orthorhombic SrMg2O3 (100) (space group Immm, no. 71), film thickness 10.0 Å by r2SCAN+D3(BJ)-ATM → surface energy σ 1.65 J m⁻²
hexagonal WCoGe (10-10) (space group P-62m, no. 189), film thickness 15.6 Å by HSE12s (remark: doubtful) → WF 4.49 eV
tetragonal TaW4Ge2Si8 (space group I4/mmm, no. 139) by r2SCAN+SOC → electronic DOS in a window of about ±0.4 eV centered on the Fermi energy 0.170 states/eV per atom
Mo3S5Te, neutral S vacancy (site 4 of 5) in a sheet, 27-atom cell, from the pure elements by DFT-HSE06 (remark: doubtful: it includes the strain energy of another functional's geometry) → formation energy E_f 2.85 eV
monoclinic Ba2Pd2SeS3 (space group Pm, no. 6) by DFT-HSE06 (remark: doubtful: it includes the strain energy of another functional's geometry) → enthalpy of mixing ΔH_mix from the Cmcm end members BaPdS2 and BaPdSe2 5.663 meV atom⁻¹
tetragonal BaFeSi3 (100) (space group I4mm, no. 107), film thickness 12.7 Å by DFT-HSE06 (remark: doubtful) → WF 3.03 eV
Hf4GaGeC2 (space group P-6m2), Zr substituting for Hf (site 2 of 2), 1 in 16 by DFT-r2SCAN → electronic DOS in a window of about ±0.4 eV centered on the Fermi energy 0.305 states/eV per atom
trigonal SrCuO6I (space group P312, no. 149), I_{i}^0, 27-atom supercell, referenced to the pure elements by DFT-HSE06 (remark: doubtful: two programs disagree under PBEsol) → formation energy E_f 1.55 eV